Calculated properties

According to mBEEF, Hf2MgN [Cmcm, #63] has a density of states N(E) averaged over approximately E_F ± 0.2 eV of 0.512 states/eV per atom.

According to LAK, MgTi2Cr [P4/mmm, #123] (in the MgTi2Mo lattice) has a density of states N(E) averaged over approximately E_F ± 0.2 eV of 0.897 states/eV per atom and a Fermi velocity averaged over the Fermi surface of 2.077 10⁵ m/s.

At the r2SCAN+SOC level, ScHf3C2S2 [P3m1, #156] shows a density of states N(E) averaged over approximately E_F ± 0.2 eV of 0.323 states/eV per atom.

According to PBEsol+U, La2Ag2Al [Immm, #71] (in the Ca2Ag2Al lattice) has a density of states N(E) averaged over approximately E_F ± 0.2 eV of 1.015 states/eV per atom.

At the DFT-PBEsol level, TiGeAs [I4mm, #107] shows a density of states N(E) averaged over approximately E_F ± 0.2 eV of 0.349 states/eV per atom, a Fermi velocity averaged over the Fermi surface of 6.069 10⁵ m/s, a Hill shear modulus of 109.8 GPa, a VRH Young's modulus of 252.0 GPa, a single-crystal elastic constant C11 of 227.4 GPa and a single-crystal elastic constant C12 of 80.31 GPa.

According to DFT-HSE06, ErFe2Si2 [I4/mmm, #139] ((001) biaxial strain, ε = +2%) (remark: doubtful) has a density of states N(E) averaged over approximately E_F ± 0.2 eV of 0.250 states/eV per atom.

At the r2SCAN+SOC level, AgAl [P2/m, #10] shows a density of states N(E) averaged over approximately E_F ± 0.2 eV of 0.319 states/eV per atom.

According to vdW-DF2, TaZr2 [I4/mmm, #139] has a density of states N(E) averaged over approximately E_F ± 0.2 eV of 1.714 states/eV per atom.

According to DFT (LDA), In5N2AsSb2 [Cm, #8] has a density of states N(E) averaged over approximately E_F ± 0.2 eV of 0.122 states/eV per atom.

At the DFT-HSE06 level, HfNbAsP [P63mc, #186] (in the HfZrAsP lattice) shows a density of states N(E) averaged over approximately E_F ± 0.2 eV of 0.403 states/eV per atom.

At the DFT-PBEsol level, Si5CGe4 [I-4m2, #119] (+3.6% shear deformation between [110] and [001]) shows a density of states N(E) averaged over approximately E_F ± 0.2 eV of 0.091 states/eV per atom, an energy relative to the unstrained structure of 5.562 meV atom⁻¹ and a shear stress of 2.653 GPa.

At the DFT-PBEsol level, ZnNi2Si2 [I4/mmm, #139] shows a density of states N(E) averaged over approximately E_F ± 0.2 eV of 0.464 states/eV per atom, a Drude plasma energy ħω_p averaged over directions of 6.001 eV, a free-carrier plasma energy in the ab plane of 5.604 eV, a free-carrier plasma energy in the c direction of 6.726 eV, an orientation-averaged ρλ product of 9.216 10⁻¹⁶ Ω m² and a bulk resistivity × MFP, basal plane of 10.14 10⁻¹⁶ Ω m².

At the rSCAN level, CuPtNiAl3 [P4mm, #99] shows a density of states N(E) averaged over approximately E_F ± 0.2 eV of 0.277 states/eV per atom.

According to r2SCAN-L, NbPd4 [I4/m, #87] has a density of states N(E) averaged over approximately E_F ± 0.2 eV of 0.762 states/eV per atom.

At the DFT (LDA) level, ordered Ta2Al0.5Ga0.5 [I422, #97] shows a density of states N(E) averaged over approximately E_F ± 0.2 eV of 0.558 states/eV per atom.

According to BEEF-vdW, Cr3S2 [I4/mmm, #139] has a density of states N(E) averaged over approximately E_F ± 0.2 eV of 1.260 states/eV per atom.